r2SCAN meta-GGA gives Hf diffusion along the symmetric tilt grain boundary of hcp Ru with boundary plane (10-11) and tilt axis [1-210] (remark: this method missed its lab check) a segregation energy, E_seg, with respect to the most stable bulk site in Ru (negative for attraction) of -0.52 eV.